Calculated properties

formula & case & theory & remark & result \\
\hline
Si dangling bond with three O back-bonds plus an added Br atom near the interface between SiO$_{2}$ and Si(110) & 4.3 Å into the amorphous SiO2 from interface 2 & DFT (r2SCAN) & one site in one model; the site was built around H, so may be tight; a lower structure may be missing; not checked against measurements & passivation energy relative to Br$_{2}$ molecules (negative if exothermic) with the Fermi level at Si midgap -2.65 eV; energy change on passivation by HBr, giving off 1/2 H$_{2}$, with the Fermi level at the centre of the silicon band gap (negative if energy is released) -2.11 eV \\
Si dangling bond (backed by three O) with added Br near the interface of SiO2 on Si0.75Ge0.25(001) strained to Si & 3.6 Å into the amorphous SiO2 from interface 2 & HISS & one site in one model; the site was built around H, so may be tight; a lower structure may be missing; not checked against measurements & final-minus-initial energy of the passivation reaction, exchanging atoms with molecular Br$_{2}$, at E$_{F}$ = E$_{v}$ + E$_{g}$/2 of Si$_{0.75}$Ge$_{0.25}$ -3.16 eV; ΔE$_{r}$ of passivation by HBr releasing 1/2 H$_{2}$ (ΔE$_{r}$ < 0 exothermic), E$_{F}$ = midgap of Si$_{0.75}$Ge$_{0.25}$ -2.59 eV \\